* trinickel aluminide (Ni$_3$Al) (space group Pm$\bar{3}$m), iodine in an interstitial position, another low site, I takes a site of Al and pushes that atom out, I next to 12 Ni, one Al atom moved from its own site to a site of Ni, host Ni displaced off the lattice sites, 0.04 Å from the nearest ideal Al site: r2SCAN (remark: run without spin, though r2SCAN would give the crystal moments) nearest I–Ni separation 2.43 Å, off-centre distance of I from the nearest Ni vacancy site 4.3 Å